First-principles data

r²SCAN+SOC run on GaZn4Ca5 in P4/mmm, (101) surface, 14.2 Å thick film finished: DOS within ~0.2 eV of E_F = 0.632 states/eV per atom
HSE06 hybrid DFT run on Al3NiCo2 in P3m1, (11-20) surface, 6.7 Å thick film finished: DOS within ~0.2 eV of E_F = 0.243 states/eV per atom, spin polarisation of the electronic states near the Fermi level = -10.79 %, maximum site-projected spin moment = 1.992 μ_B
HSE06 hybrid DFT run on Zn8Ir, (100)-oriented slab, approximately 8 Å thick, {110} in cubic notation, with silver replacing the outermost zinc finished: DOS within ~0.2 eV of E_F = 0.264 states/eV per atom
DFT (PBEsol) run on WLuO4 in P2/c, (010) surface, 16.4 Å thick film finished: DOS within ~0.2 eV of E_F = 0.560 states/eV per atom
r2SCAN meta-GGA run on CuAg2Mg, (110)-oriented slab, thickness ≈ 11 Å, Cd substituted for the outermost Ag finished: DOS within ~0.2 eV of E_F = 0.357 states/eV per atom
HSE06 hybrid DFT run on SnTe5 in P2/m, (100) surface, 16.4 Å thick film finished: DOS within ~0.2 eV of E_F = 0.566 states/eV per atom
DFT (PBEsol) run on VGa3 in I4/mmm, (100) surface, 5.5 Å film finished: DOS within ~0.2 eV of E_F = 0.678 states/eV per atom, maximum site-projected spin moment = 0.787 μ_B
r2SCAN meta-GGA run on In4AgRh5 in P4/mmm, (110) surface, 9.0 Å thick film finished: DOS within ~0.2 eV of E_F = 0.664 states/eV per atom
HSE06 hybrid DFT run on Ru in R-3m, (0001) surface, 17.1 Å film finished: DOS within ~0.2 eV of E_F = 0.721 states/eV per atom
DFT (PBEsol) run on Ni3Co4Ru in Pmm2, (110) surface, 4.1 Å thick film finished: DOS within ~0.2 eV of E_F = 1.486 states/eV per atom, spin polarisation of the electronic states near the Fermi level = -36.01 %, maximum site-projected spin moment = 1.832 μ_B
HSE06 hybrid DFT run on Ir3Mg2Sb, (10-10)-oriented slab, roughly 8 angstroms thick, using the ordered phase's crystallographic axes, outermost magnesium atoms replaced by zinc finished: DOS within ~0.2 eV of E_F = 0.436 states/eV per atom
HSE12 run on PtNiZn3 in C2/c finished: DOS within ~0.2 eV of E_F = 0.217 states/eV per atom